First-principles data

Compound & Space group & Functional & Remark & ΔH$_f$ [eV/atom] \\
\hline
Al$_3$PAs$_2$ & P$\bar{3}$m1 & vdW-DF & - & -0.29 \\
BaNa2SiS3Se & P1 & SG4 & - & -1.25 \\
AlSe$_2$ & P$\bar{3}$m1 & RPA@r2SCAN & - & -0.65 \\
RbAgSiF$_6$ & P312 & r2SCAN & - & -2.91 \\
Hf$_4$RuAlC$_2$ & P$\bar{6}$m2 & MS1 & - & -0.64 \\
ScAl2P6 & P6/mmm & r2SCAN & - & 0.11 \\
CaRuO$_3$ & P6$_3$/mmc & r2SCAN & - & -1.92 \\
CaScZn$_2$Ge$_2$ & P$\bar{3}$m1 & LDA & doubtful: it includes the strain energy of another functional's geometry & -0.55 \\
Sc$_2$Zn$_5$Pb & Amm2 & PBEsol & - & -0.25 \\
CuAsSe$_4$ & C2/m & PET-OMAD-S (machine-learned potential) & - & -0.03 \\
VZrPtS$_6$ & P3m1 & rev-vdW-DF2 & - & -1.02 \\
Mg$_3$GaSn$_4$ & Pmmm & LDA & doubtful: it includes the strain energy of another functional's geometry & -0.12 \\